First-principles data

CoMn₃B₄ in Pm, (100) surface, MnB termination above MnB and MnB
functional: DFT (r2SCAN)
work function: 4.63 eV

Zn₄B₆O₁₃ in I-43m, Er atom occupying a Zn lattice site (Er_Zn), in the growth that favours it most
functional: r2SCAN with HSE06 band edges
remark: further charges may be stable
defect formation energy at the valence band maximum (q = +1): -1.99 eV

alpha-molybdic anhydride in Pnma, (100) surface, O termination above Mo, from the bulk band edges
functional: r2SCAN+rVV10
ionization energy: 8.87 eV
experiment: MoO3 (Pnma): ionisation energy = 9.5 eV

EuBr₂F in P6₃/mmc
functional: r2SCAN+rVV10
formation energy: -2.58 eV atom⁻¹

sphalerite-type cadmium(II) telluride, As–As defect pair (As_Te–As_Te)
functional: hybrid DFT (HSE06)
pairing energy for Fermi energy at mid-gap (energy released on pairing): -0.31 eV
pairing energy for Fermi energy at the conduction band edge (energy released on pairing): -0.31 eV

barium aluminum borate difluoride (BaAl(BO₃)F₂) in P-62c, Ba vacancy (V_Ba)
functional: r2SCAN with HSE06 band edges
number of singly occupied orbitals in the -1 charge state: 1
number of singly occupied orbitals in the -2 charge state: 0.00

GaPSeS₃ in P1, antisite S on the Se sublattice (S_Se)
functional: r2SCAN with HSE06 band edges
donor level (0/1+) above E_v: 0.04 eV
donor level (0/1+) below E_c: 3.09 eV

YZn3N3 in P63/mmc, Cr on Zn's site, site 4f at 1/3 2/3 0.63
functional: r2SCAN with HSE06 band edges
donor level (0/1+) above E_v: 1.40 eV
donor level (0/1+) below E_c: 0.45 eV

Ba₂SbTeSe₅ in Cmc2₁, (100) surface, Ba₂SbTeSe₅ termination above Ba₂SbTeSe₅
functional: r2SCAN+rVV10
work function: 4.25 eV

SrLaRh4 in F-43m, (110) surface, ending in 2 Rh over SrLaRh2
functional: DFT (r2SCAN)
work function: 3.59 eV

BaNiZrS3 in Cmcm, (001) surface, ending in half a plane of BaNiS over S
functional: DFT (r2SCAN)
work function: 3.21 eV

4H-carborundum, P–N defect pair (P_Si–Nᵢ)
functional: hybrid DFT (HSE06)
remark: N_i can rearrange into a lower defect
pairing energy for Fermi energy at the valence band edge (energy released on pairing): -0.37 eV
pairing energy for Fermi energy at mid-gap (energy released on pairing): 0.55 eV
pairing energy for Fermi energy at the conduction band edge (energy released on pairing): 1.03 eV
pairing energy for neutral pair from neutral constituents (energy released on pairing): 2.12 eV

HfTiTe4 in P2/m
functional: r2SCAN+rVV10
layer-to-layer distance in the crystal: 6.68 Å
closest atomic contact between neighboring layers: 3.91 Å

LaLu0.25Rh0.75O3 in Pnma, random alloy
functional: DFT (r2SCAN)
mean nearest-neighbor Lu–O bond distance: 2.16 Å
mean nearest-neighbor Rh–O bond distance: 2.07 Å

lead zirconate titanate 50/50 (Pb₂ZrTiO₆) in P4mm, antisite Pb on the Zr sublattice (Pb_Zr)
functional: r2SCAN with HSE06 band edges
transition level (2-/0) above E_v: 2.04 eV
transition level (2-/0) below E_c: 1.43 eV

yttrium orthoscandate (YScO₃) in Ibca, Mg atom occupying an Y lattice site (Mg_Y), site 8e at 0 0.25 0.04
functional: r2SCAN with HSE06 band edges
remark: further charges may be stable
photoluminescence linewidth at 300 K for recombination of a conduction-band electron with the defect in charge state 0: 0.69 eV